r2SCAN predicts that an O atom (bonded to 2 In, 1 Ga and 1 Zn; 3.10 Å from the defect) at an O vacancy (charge 0; the missing O was bonded to 2 In and 1 Zn; nearest metals Zn at 1.6 Å, In at 1.9 Å, In at 2.5 Å, Ga at 3.0 Å and Ga at 3.5 Å) in low-density a-InGaZnO₄ (ρ = 4.75 g/cm³) (remark: such values missed their lab check; a learned potential made the glass) has a ¹⁷O quadrupole coupling constant (C_Q) of -2.32 MHz and a η_Q of 0.67.